Simulation summary

According to optB88-vdW//rev-vdW-DF2, *HCOOH → *HCOO + *H over W(110) (remark: the same calculation in rev-vdW-DF2 missed its lab check) has a reaction barrier measured from the adsorbed reactant of 0.79 eV and an apparent activation energy relative to the gas-phase reactant of -1.02 eV.